Calculated properties

A neutral missing Nb atom (Va_Nb) (site 3 of 3) in Nb3VN4 (P3m1) (32-atom cell) was studied in r²SCAN-L, where its mean density of states in a window of roughly ±0.4 eV centred on EF equals 0.550 states/eV per atom.
Within GGA-PBEsol, NbMo2 (P-3m1) is found to have a volume of 15.9 Å³ per atom.
Within r²SCAN, the (10-10) surface of Sc6PtSe2 (P-62m) (6.5 Å film) is found to have a work function φ of 3.22 eV.
Within GGA-PBEsol, a neutral Ag-on-Sc antisite (next to 4 Ag and 9 Sc) in Sc4RuAg (P4/mmm) (24-atom cell, from the pure elements) is found to have a formation enthalpy of -0.13 eV.
Within optB88-vdW, the (100) surface of CsRbBr2F2 (I4mm) (10.4 Å film) (remark: doubtful: it includes the strain energy of another functional's geometry) is found to have a surface energy per unit area of 0.41 J/m².
Tl2SeI4 (I4/mmm) was studied in GGA-PBEsol, where its me* equals 0.39 m0.
Within HSE, a WNi2Cu(1 1 0) slab (P4/mmm) (7.5 Å film) is found to have a mean density of states in a window of roughly ±0.2 eV centred on EF of 0.365 states/eV per atom.
a CaAuGa(1 0 0) slab (Imm2) (6.7 Å film) was studied in r²SCAN, where its work function φ equals 3.81 eV.
Within GGA-PBEsol, In on the Si site (In_Si) in Ag3SiF7 (Cm) (1 in 4) is found to have a calculated largest energy gap near the Fermi level of 0.946 eV and a calculated occupied-unoccupied gap of 0.000 eV.
Within r²SCAN, Sr3MgN (R-3m) is found to have a mean density of states in a window of roughly ±0.4 eV centred on EF of 0.742 states/eV per atom.
A (11-20) slab of SrNiSi2 (about 10 Å thick (on the ordered crystal's own axes)) was studied in r²SCAN-L (remark: doubtful), where its mean density of states in a window of roughly ±0.2 eV centred on EF equals 0.484 states/eV per atom.
ScNi2Zn (P4/mmm) was studied in TM (remark: doubtful: it includes the strain energy of another functional's geometry), where its E_form equals -0.35 eV atom⁻¹.
Within r²SCAN+D3(BJ), F on the O site (F_O) (site 4 of 4) in monazite-type CaSeO4 (1 in 16) is found to have a substitutional energy of -0.53 eV.
Within GGA-PBEsol, Mn on the Cu site (Mn_Cu) (site 1 of 3) in CoCu5Sn6 (R-3) (1 in 20) (remark: doubtful) is found to have a spin polarisation near the Fermi level of -0.51 % and a total spin magnetic moment of the cell of 2.596 Bohr magnetons.
Within LDA, In on the Sb site (In_Sb) (3-fold site) in KV3Sb5 (P6/mmm) (1 in 15) is found to have a mean density of states in a window of roughly ±0.4 eV centred on EF of 0.610 states/eV per atom.
Within r²SCAN, a neutral missing Sc atom (v_Sc) in MgScAlO4 (Imma) (28-atom cell, from the pure elements) is found to have a formation enthalpy of 13.46 eV.
Within r²SCAN, AgSn4 (Ccce) is found to have an E_form of 0.15 eV atom⁻¹.
A neutral native Zn interstitial (Zn_i) in La2Ru2Zn (C2/m) (30-atom cell, from the pure elements) was studied in r²SCAN, where its formation enthalpy equals 1.33 eV.
Within vdW-DF-cx, a neutral missing Si atom (v_Si) in YRuSi (P4/nmm) (24-atom cell) is found to have a mean density of states in a window of roughly ±0.4 eV centred on EF of 0.751 states/eV per atom.
Within r²SCAN+D3(BJ)-ATM, ordered Hf0.2Zr0.8Se2 (C2/m) (remark: doubtful) is found to have a me* of 0.52 m0.
Within WC, NbTa4Mo (P-1) is found to have a mean density of states in a window of roughly ±0.4 eV centred on EF of 1.062 states/eV per atom.
a Pt5Al(10-10) slab (P-62m) (8.3 Å film) was studied in PET-OMat-S (machine-learned potential), where its surface energy per unit area equals 1.69 J/m².
Neutral Cu at an interstitial site (Cu_i) in CaInVF6 (P312) (27-atom cell) was studied in PBEsol+DMFT, where its maximum dynamically screened moment of a d shell in the paramagnetic state equals 2.944 Bohr magnetons and its highest instantaneous on-site magnetic moment of the d electrons equals 3.003 Bohr magnetons.
Within GGA-PBEsol, neutral In on the Ti site (In_Ti) (next to 4 In and 4 Ti) in Ti3In (Fm-3m) (32-atom cell) is found to have a mean density of states in a window of roughly ±0.4 eV centred on EF of 1.344 states/eV per atom, a spin polarisation near the Fermi level of -9.31 % and a maximum spin magnetic moment on a single atom of 1.001 Bohr magnetons.
Within LDA, neutral Ni on the Ge site (Ni_Ge) in Ni5GeS2 (I4/mmm) (32-atom cell) is found to have a mean density of states in a window of roughly ±0.4 eV centred on EF of 0.799 states/eV per atom, a spin polarisation near the Fermi level of -8.71 %, a total spin magnetic moment of the cell of 1.428 Bohr magnetons and a maximum spin magnetic moment on a single atom of 0.628 Bohr magnetons.
Within HISS, Rh2Co8Pt (C2/m) (remark: doubtful: the run may have ended in a false, metastable or unconverged electronic or spin state) is found to have a net magnetization of 1.73 Bohr magnetons per atom.
Pt on the Au site (Pt_Au) in Sc4AuGa3 (P4/mmm) (1 in 4) was studied in HSE, where its mean density of states in a window of roughly ±0.4 eV centred on EF equals 0.417 states/eV per atom.
Within r²SCAN+D3(BJ), an ordered TiIn0.5Ga0.5(1 1 0) slab (P4/mmm) (8.1 Å film) is found to have a surface energy per unit area of 1.80 J/m².
ScCo4Sb2 (P42/mnm) was studied in GGA-PBEsol, where its B0 equals 143 GPa.
Within r²SCAN+SOC, P substituting for Te in Ti2Te3 (R-3) (1 in 18) (remark: doubtful: it includes the strain energy of another functional's geometry) is found to have a substitutional energy of 0.00 eV.
Within HISS, Ca5LaAg4Ga2 (I4mm) (far pair) (remark: doubtful: it includes the strain energy of another functional's geometry) is found to have an E_int of the pair (< 0 for attraction) of -0.418 eV.
F substituting for O (site 1 of 3) in CdGa2O4 (Ama2) (1 in 24) was studied in HSE (remark: doubtful: it includes the strain energy of another functional's geometry), where its substitutional energy equals -0.18 eV.